Relaxed structures from a DFT study of C on O's site next to N on O's site in HfZrO4 (Pc); polar orthorhombic phase, Hf and Zr in alternate (001) planes, at a 4-fold site of O and a 3-fold site of O

They can include metastable forms, forms that only their symmetry keeps from distorting, and reference structures, such as a clean host or a free molecule. Many lattices were held, and may come from another functional. Learned potentials proposed many of the starting structures, and made any amorphous part.

A supercell with the defect (1 C, 16 Hf, 1 N, 62 O and 16 Zr atoms, charge -1), relaxed in r2SCAN:
96
Lattice="10.5309 0 -0.0159 -0.0154 5.0511 10.1562 5.2654 -10.1022 -0.008" pbc="T T T"
Hf 8.074 -6.245 0.008
Hf 13.365 -6.246 -0.009
Hf 8.051 -1.139 0.016
O 1.409 -0.19 1.224
O 4.038 0.194 1.242
O 6.67 -5.255 1.252
O 11.941 -5.239 1.25
O 4.047 -4.863 1.251
O 9.316 -4.838 1.271
O 6.661 -0.183 1.271
O 9.301 0.218 1.28
O 5.947 -7.954 1.826
O 11.206 -7.939 1.825
O 8.582 -7.205 1.835
O 13.844 -7.21 1.836
O 5.93 -2.906 1.825
O 11.205 -2.894 1.79
O 3.301 -2.153 1.811
O 8.533 -2.123 1.881
Zr 5.099 -6.233 2.531
Zr 10.374 -6.21 2.532
Zr 7.74 -3.882 2.509
Zr 12.988 -3.869 2.507
Zr 5.102 -1.186 2.52
Zr 10.364 -1.21 2.501
Zr 2.484 1.16 2.511
Zr 7.722 1.188 2.555
O 1.263 -0.228 3.748
O 6.492 -5.242 3.805
O 11.753 -5.229 3.806
O 3.855 -4.852 3.803
O 9.119 -4.85 3.815
O 6.479 -0.198 3.815
O 3.872 0.199 3.801
O 9.103 0.177 3.862
O 4.569 -2.207 4.345
O 7.199 -7.911 4.359
O 12.442 -7.899 4.366
O 9.819 -7.22 4.398
O 15.065 -7.212 4.356
O 7.182 -2.879 4.365
O 12.447 -2.878 4.353
O 9.821 -2.172 4.362
Hf 10.721 1.171 4.928
Hf 2.846 -1.197 5.05
Hf 8.04 -1.228 5.048
Hf 8.058 -6.218 5.068
Hf 13.317 -6.192 5.074
Hf 5.417 -3.915 5.078
Hf 10.703 -3.857 5.087
Hf 5.453 1.181 5.087
O 6.652 -5.266 6.332
O 11.891 -5.209 6.309
O 9.276 -4.849 6.334
O 14.564 -4.842 6.311
O 12.014 -0.268 6.258
O 6.782 -0.131 6.325
O 4.096 0.149 6.317
N 9.58 0.667 6.581
O 5.982 -2.859 6.855
O 11.212 -2.864 6.899
O 3.344 -2.186 6.896
O 8.607 -2.071 6.87
O 5.891 2.159 6.921
O 3.195 2.874 6.915
O 8.392 3.082 6.981
C 10.597 1.605 7.196
Zr 10.333 -6.235 7.603
Zr 7.722 -3.85 7.592
Zr 12.989 -3.873 7.593
Zr 5.121 -1.167 7.619
Zr 10.41 -1.07 7.612
Zr 2.385 1.116 7.602
Zr 10.316 3.753 7.649
Zr 7.776 1.251 7.654
O 11.724 -5.257 8.874
O 6.493 -5.241 8.866
O 9.102 -4.854 8.875
O 14.376 -4.86 8.885
O 11.849 -0.321 8.946
O 6.487 -0.177 8.889
O 3.857 0.185 8.882
O 9.094 0.156 8.978
O 7.156 -2.867 9.424
O 4.552 -2.193 9.446
O 1.892 2.185 9.434
O 12.466 -2.922 9.48
O 9.793 -2.196 9.457
O 7.175 2.191 9.52
O 4.53 2.872 9.451
O 9.794 2.946 9.611
Hf 5.419 -3.912 10.13
Hf 10.691 -3.865 10.132
Hf 5.42 1.169 10.139
Hf 10.694 1.167 10.058
Hf 2.784 3.881 10.126

A supercell with the defect (1 C, 16 Hf, 1 N, 62 O and 16 Zr atoms, charge -1), relaxed in HSE06:
96
Lattice="10.5309 0 -0.0159 -0.0154 5.0511 10.1562 5.2654 -10.1022 -0.008" pbc="T T T"
Hf 10.705 -8.907 -0.013
Hf 8.078 -6.248 0.014
Hf 13.362 -6.247 -0.001
Hf 8.048 -1.146 0.028
O 1.421 -0.177 1.229
O 4.048 0.184 1.249
O 6.681 -5.245 1.256
O 11.952 -5.227 1.261
O 4.059 -4.874 1.256
O 9.326 -4.848 1.277
O 6.671 -0.171 1.28
O 9.312 0.205 1.29
O 5.958 -7.938 1.812
O 11.218 -7.922 1.814
O 8.593 -7.222 1.819
O 13.856 -7.226 1.825
O 5.941 -2.89 1.809
O 11.215 -2.877 1.777
O 3.312 -2.168 1.798
O 8.543 -2.14 1.871
Zr 5.095 -6.235 2.537
Zr 10.37 -6.209 2.54
Zr 7.736 -3.884 2.517
Zr 12.983 -3.865 2.515
Zr 5.097 -1.189 2.528
Zr 10.36 -1.215 2.512
Zr 2.48 1.161 2.52
Zr 7.719 1.19 2.564
O 1.244 -0.213 3.75
O 6.475 -5.232 3.806
O 11.737 -5.217 3.811
O 3.84 -4.862 3.804
O 9.102 -4.864 3.816
O 6.464 -0.187 3.816
O 3.854 0.183 3.803
O 9.091 0.168 3.87
O 7.187 -7.9 4.346
O 15.058 -7.22 4.342
O 7.173 -2.872 4.349
O 12.438 -2.865 4.338
O 4.56 -2.219 4.329
O 9.811 -2.184 4.348
O 12.435 -7.889 4.352
O 9.81 -7.232 4.38
Hf 10.714 1.177 4.937
Hf 8.058 -6.224 5.076
Hf 13.316 -6.194 5.081
Hf 5.415 -3.913 5.087
Hf 10.704 -3.85 5.1
Hf 2.847 -1.204 5.062
Hf 8.034 -1.237 5.051
Hf 5.455 1.186 5.097
O 6.668 -5.252 6.336
O 11.907 -5.195 6.318
O 9.29 -4.86 6.341
O 14.576 -4.855 6.318
O 12.028 -0.259 6.268
O 6.8 -0.116 6.326
O 4.116 0.133 6.322
N 9.593 0.666 6.593
O 5.996 -2.842 6.842
O 11.225 -2.847 6.888
O 3.357 -2.203 6.885
O 8.62 -2.08 6.856
O 5.904 2.178 6.907
O 3.205 2.858 6.901
O 8.407 3.067 6.967
C 10.605 1.603 7.205
Zr 10.334 -6.236 7.615
Zr 12.986 -3.868 7.605
Zr 7.719 -3.846 7.601
Zr 5.119 -1.171 7.633
Zr 10.415 -1.062 7.618
Zr 2.382 1.119 7.612
Zr 7.781 1.252 7.656
Zr 10.307 3.751 7.662
O 6.477 -5.229 8.868
O 11.708 -5.244 8.878
O 9.086 -4.865 8.876
O 14.36 -4.87 8.892
O 6.478 -0.165 8.887
O 3.847 0.173 8.884
O 11.844 -0.316 8.955
O 9.091 0.153 8.98
O 7.147 -2.854 9.407
O 4.543 -2.203 9.433
O 9.787 -2.203 9.44
O 1.883 2.198 9.42
O 4.522 2.862 9.435
O 12.457 -2.912 9.467
O 7.167 2.203 9.5
O 9.782 2.94 9.599
Hf 5.418 -3.908 10.14
Hf 5.422 1.174 10.145
Hf 10.693 1.174 10.06
Hf 2.782 3.879 10.134

A supercell with the defect (1 C, 16 Hf, 1 N, 62 O and 16 Zr atoms, charge -1), relaxed in PBEsol:
96
Lattice="10.5309 0 -0.0159 -0.0154 5.0511 10.1562 5.2654 -10.1022 -0.008" pbc="T T T"
Hf 8.073 -6.249 0.01
Hf 13.371 -6.249 -0.008
Hf 8.049 -1.137 0.017
O 1.41 -0.188 1.231
O 4.039 0.193 1.249
O 6.671 -5.254 1.263
O 11.942 -5.236 1.256
O 4.049 -4.865 1.26
O 9.317 -4.838 1.277
O 6.66 -0.182 1.28
O 9.301 0.218 1.286
O 5.953 -7.948 1.82
O 11.211 -7.933 1.819
O 8.588 -7.21 1.832
O 13.852 -7.215 1.836
O 5.936 -2.901 1.822
O 11.214 -2.887 1.775
O 3.307 -2.16 1.803
O 8.537 -2.128 1.875
Zr 5.099 -6.233 2.534
Zr 10.372 -6.207 2.531
Zr 7.74 -3.883 2.511
Zr 12.985 -3.87 2.507
Zr 5.1 -1.185 2.521
Zr 10.361 -1.212 2.496
Zr 2.481 1.158 2.509
Zr 7.718 1.186 2.554
O 1.26 -0.231 3.748
O 6.491 -5.242 3.811
O 11.75 -5.229 3.811
O 3.854 -4.852 3.808
O 9.116 -4.852 3.819
O 6.478 -0.197 3.819
O 3.869 0.197 3.804
O 9.103 0.178 3.862
O 12.447 -2.879 4.342
O 4.569 -2.207 4.338
O 9.821 -2.173 4.349
O 7.197 -7.915 4.351
O 12.443 -7.901 4.36
O 9.819 -7.22 4.388
O 15.069 -7.212 4.356
O 7.184 -2.88 4.361
Hf 10.721 1.164 4.923
Hf 2.847 -1.198 5.048
Hf 8.058 -6.221 5.069
Hf 13.32 -6.193 5.075
Hf 5.418 -3.917 5.081
Hf 10.704 -3.855 5.088
Hf 8.045 -1.229 5.051
Hf 5.454 1.181 5.086
O 6.655 -5.266 6.342
O 11.892 -5.206 6.318
O 9.278 -4.852 6.341
O 14.569 -4.847 6.324
O 12.01 -0.257 6.258
O 6.776 -0.134 6.335
O 4.093 0.15 6.325
N 9.566 0.67 6.579
O 5.986 -2.855 6.852
O 11.222 -2.851 6.891
O 3.35 -2.189 6.888
O 8.614 -2.078 6.867
O 5.898 2.165 6.916
O 3.201 2.863 6.91
O 8.4 3.079 6.976
C 10.565 1.57 7.218
Zr 10.328 -6.234 7.603
Zr 7.72 -3.851 7.59
Zr 12.985 -3.871 7.592
Zr 5.12 -1.165 7.616
Zr 10.408 -1.053 7.612
Zr 2.379 1.11 7.603
Zr 7.768 1.251 7.657
Zr 10.309 3.746 7.659
O 11.719 -5.257 8.876
O 6.487 -5.24 8.869
O 9.098 -4.854 8.878
O 14.375 -4.864 8.886
O 6.483 -0.177 8.895
O 3.854 0.187 8.884
O 11.856 -0.329 8.952
O 9.09 0.156 8.979
O 7.156 -2.87 9.417
O 4.553 -2.193 9.435
O 9.794 -2.193 9.449
O 1.882 2.193 9.407
O 4.528 2.871 9.443
O 12.469 -2.928 9.475
O 7.175 2.191 9.514
O 9.795 2.952 9.609
Hf 10.693 1.162 10.047
Hf 5.42 -3.913 10.128
Hf 10.691 -3.862 10.131
Hf 5.421 1.17 10.141
Hf 2.783 3.881 10.124

A supercell with the defect (1 C, 16 Hf, 1 N, 62 O and 16 Zr atoms, charge -1), relaxed in RPBE:
96
Lattice="10.5309 0 -0.0159 -0.0154 5.0511 10.1562 5.2654 -10.1022 -0.008" pbc="T T T"
Hf 13.37 -6.251 -0.017
Hf 8.068 -6.249 0.004
Hf 8.052 -1.135 0.002
O 11.925 -5.25 1.238
O 4.032 -4.852 1.249
O 1.393 -0.204 1.22
O 4.024 0.205 1.237
O 6.653 -5.269 1.253
O 9.301 -4.825 1.264
O 6.647 -0.198 1.267
O 9.285 0.232 1.274
O 5.936 -7.966 1.849
O 11.194 -7.95 1.845
O 5.919 -2.918 1.845
O 11.196 -2.905 1.804
O 3.291 -2.145 1.827
O 8.569 -7.193 1.859
O 13.834 -7.198 1.861
O 8.524 -2.113 1.898
Zr 5.097 -6.23 2.526
Zr 10.371 -6.204 2.518
Zr 7.738 -3.883 2.499
Zr 12.982 -3.875 2.494
Zr 5.099 -1.184 2.51
Zr 10.361 -1.207 2.488
Zr 2.48 1.155 2.5
Zr 7.717 1.181 2.546
O 1.276 -0.246 3.738
O 6.506 -5.255 3.798
O 11.765 -5.246 3.793
O 3.866 -4.837 3.793
O 9.132 -4.833 3.805
O 6.49 -0.212 3.809
O 3.884 0.214 3.791
O 9.114 0.192 3.85
O 9.84 -7.197 4.413
O 15.093 -7.188 4.383
O 7.206 -2.897 4.385
O 12.466 -2.901 4.364
O 4.589 -2.187 4.359
O 9.846 -2.145 4.379
O 1.958 2.165 4.386
O 7.199 2.181 4.391
Hf 10.727 1.166 4.924
Hf 2.846 -1.197 5.037
Hf 8.05 -1.222 5.049
Hf 8.058 -6.218 5.06
Hf 13.322 -6.193 5.066
Hf 5.419 -3.916 5.07
Hf 10.702 -3.859 5.075
Hf 5.453 1.181 5.077
O 11.992 -0.276 6.246
O 6.633 -5.287 6.332
O 11.874 -5.224 6.304
O 9.261 -4.838 6.329
O 14.553 -4.832 6.31
O 6.763 -0.145 6.329
O 4.073 0.167 6.314
N 9.557 0.669 6.568
O 5.969 -2.869 6.876
O 11.203 -2.874 6.917
O 3.334 -2.174 6.913
O 8.597 -2.067 6.891
O 5.881 2.146 6.943
O 3.184 2.883 6.936
O 8.385 3.092 7.001
C 10.58 1.584 7.208
Zr 10.328 -6.233 7.59
Zr 7.717 -3.855 7.58
Zr 12.985 -3.877 7.58
Zr 5.117 -1.156 7.605
Zr 10.403 -1.063 7.6
Zr 2.374 1.112 7.585
Zr 10.322 3.746 7.634
Zr 7.77 1.251 7.65
O 6.501 -5.258 8.853
O 11.733 -5.273 8.862
O 9.112 -4.84 8.865
O 14.39 -4.85 8.869
O 11.86 -0.343 8.928
O 6.492 -0.193 8.884
O 3.862 0.201 8.87
O 9.091 0.158 8.966
O 7.175 -2.894 9.44
O 1.905 2.166 9.432
O 12.488 -2.948 9.497
O 4.574 -2.173 9.458
O 9.811 -2.176 9.475
O 7.196 2.169 9.539
O 4.548 2.891 9.464
O 9.818 2.966 9.621
Hf 10.69 1.161 10.037
Hf 5.418 -3.917 10.118
Hf 10.69 -3.868 10.122
Hf 5.418 1.166 10.131
Hf 2.783 3.88 10.114
